DFT results

compound & space group & case & method & remark & surface formation energy [J m⁻²] \\
\hline
La2Pt2In & P4/mbm & (100) surface, 11.8 Å film & PBEsol & - & 1.32 \\
tetragonal ZnMg₅ (110) & P4/mmm, no. 123 & thickness t = 6.7 Å & PET-OMat-S (machine-learned potential) & - & 0.63 \\
hexagonal Ni₃HfGe₂ (101̄0) & P6₃/mmc, no. 194 & thickness t = 3.5 Å & r2SCAN+rVV10 & doubtful: it includes the strain energy of another functional's geometry & 1.99 \\
K2OsBr6 & C2/m & (110) surface, 5.9 Å film & mBEEF & doubtful: it includes the strain energy of another functional's geometry & 0.08 \\